Computed values

formula  symmetry  theory  remark  formation energy [eV per atom]
Pb5ZnSe6  C2/m  PET-MAD-S 1.6 (machine-learned potential)  -  -0.6
GdIr  No. 194  HSE  -  -0.7
Ga3Al2N3P2  No. 160  HSE  -  -0.5
cubic double perovskite strontium aluminum niobate  -  GGA-PBEsol  -  -3.1
YAl2B2N5  No. 44  DFT-LDA  doubtful: it includes the strain energy of another functional's geometry  -1.2
Ga3AlN2As2  No. 156  PET-OMat-S (machine-learned potential)  -  -0.2
In7Al  Fm-3m  PET-MAD-S 1.6 (machine-learned potential)  -  0.1
Na2Bi2O2SSe  No. 99  rVV10  -  -1.1
Ba3Sc2ZrS5O4  No. 1  DFT-LDA  doubtful: it includes the strain energy of another functional's geometry  -2.8
AgAsO3  No. 148  GGA-PBEsol  -  -0.9
Na2TiCrTe4  No. 10  GGA-PBEsol  -  -0.6
Rb2HfCl4Br2  No. 87  r²SCAN  -  -2.2